According to r²SCAN+rVV10, the (203) surface of Sc3HgS (Pnma) has a vacuum work function of 3.53 eV.

At the DFT-r2SCAN level, a (105)-oriented surface of BeCo2 (I4/mmm) shows a vacuum work function of 4.67 eV.